r2SCAN meta-GGA run on lautite (CuAsS) [Pnma] finished: RMS atomic displacement (Cu, a axis, 298 K) = 0.108 Å, root-mean-square displacement of copper atoms along b at 298 K = 0.120 Å, square root of the c-axis mean-square displacement (MSD) of Cu at 298 K = 0.115 Å, RMS atomic displacement (As, a axis, 298 K) = 0.087 Å, root-mean-square displacement of arsenic atoms along b at 298 K = 0.095 Å, square root of the c-axis mean-square displacement (MSD) of As at 298 K = 0.091 Å
r2SCAN meta-GGA run on SrIn2 [#194] finished: square root of the c-axis mean-square displacement (MSD) of Sr at 298 K = 0.103 Å, rms vibrational amplitude of strontium in a direction perpendicular to c at 298 K = 0.110 Å, square root of the c-axis mean-square displacement (MSD) of In at 298 K = 0.116 Å, rms vibrational amplitude of indium in a direction perpendicular to c at 298 K = 0.097 Å
r2SCAN meta-GGA run on CaSiTeO6 [#149] finished: square root of the c-axis mean-square displacement (MSD) of O at 298 K = 0.080 Å, rms vibrational amplitude of oxygen in a direction perpendicular to c at 298 K = 0.071 Å
r2SCAN+rVV10 run on SrLaAgS3 [#62] finished: RMS atomic displacement (La, a axis, 298 K) = 0.084 Å, root-mean-square displacement of lanthanum atoms along b at 298 K = 0.080 Å, square root of the c-axis mean-square displacement (MSD) of La at 298 K = 0.107 Å, RMS atomic displacement (S, a axis, 298 K) = 0.102 Å, root-mean-square displacement of sulfur atoms along b at 298 K = 0.097 Å, square root of the c-axis mean-square displacement (MSD) of S at 298 K = 0.100 Å
r2SCAN meta-GGA run on Ni2SeS [#35] finished: RMS atomic displacement (S, a axis, 298 K) = 0.105 Å, root-mean-square displacement of sulfur atoms along b at 298 K = 0.108 Å, square root of the c-axis mean-square displacement (MSD) of S at 298 K = 0.107 Å
r2SCAN meta-GGA run on Na2PdO3 [C2/m] finished: RMS atomic displacement (Na, a axis, 298 K) = 0.096 Å, root-mean-square displacement of sodium atoms along b at 298 K = 0.092 Å, square root of the c-axis mean-square displacement (MSD) of Na at 298 K = 0.095 Å, RMS atomic displacement (Pd, a axis, 298 K) = 0.055 Å, root-mean-square displacement of palladium atoms along b at 298 K = 0.054 Å, square root of the c-axis mean-square displacement (MSD) of Pd at 298 K = 0.059 Å
r2SCAN+rVV10 run on SrYAgTe2Se [#63] finished: RMS atomic displacement (Y, a axis, 298 K) = 0.090 Å, root-mean-square displacement of yttrium atoms along b at 298 K = 0.101 Å, square root of the c-axis mean-square displacement (MSD) of Y at 298 K = 0.098 Å, RMS atomic displacement (Te, a axis, 298 K) = 0.099 Å, root-mean-square displacement of tellurium atoms along b at 298 K = 0.096 Å, square root of the c-axis mean-square displacement (MSD) of Te at 298 K = 0.102 Å
r2SCAN meta-GGA run on dibarium trisilicate [#4] finished: RMS atomic displacement (O, a axis, 298 K) = 0.114 Å, root-mean-square displacement of oxygen atoms along b at 298 K = 0.109 Å, square root of the c-axis mean-square displacement (MSD) of O at 298 K = 0.104 Å
r2SCAN+rVV10 run on MnGe2Se4 [#166] finished: square root of the c-axis mean-square displacement (MSD) of Mn at 298 K = 0.098 Å, rms vibrational amplitude of manganese in a direction perpendicular to c at 298 K = 0.097 Å, square root of the c-axis mean-square displacement (MSD) of Ge at 298 K = 0.126 Å, rms vibrational amplitude of germanium in a direction perpendicular to c at 298 K = 0.109 Å, square root of the c-axis mean-square displacement (MSD) of Se at 298 K = 0.110 Å, rms vibrational amplitude of selenium in a direction perpendicular to c at 298 K = 0.102 Å
r2SCAN+U run on CaMg6VO8 [P4/mmm] finished: square root of the c-axis mean-square displacement (MSD) of O at 298 K = 0.070 Å, rms vibrational amplitude of oxygen in a direction perpendicular to c at 298 K = 0.068 Å
r2SCAN meta-GGA run on Gd3ONSe2 [#12] finished: RMS atomic displacement (Gd, a axis, 298 K) = 0.076 Å, root-mean-square displacement of gadolinium atoms along b at 298 K = 0.071 Å, square root of the c-axis mean-square displacement (MSD) of Gd at 298 K = 0.076 Å, RMS atomic displacement (O, a axis, 298 K) = 0.079 Å, root-mean-square displacement of oxygen atoms along b at 298 K = 0.080 Å, square root of the c-axis mean-square displacement (MSD) of O at 298 K = 0.084 Å
r2SCAN+rVV10 run on Cs2Pd3S4 [#69] finished: RMS atomic displacement (S, a axis, 298 K) = 0.122 Å, root-mean-square displacement of sulfur atoms along b at 298 K = 0.114 Å, square root of the c-axis mean-square displacement (MSD) of S at 298 K = 0.130 Å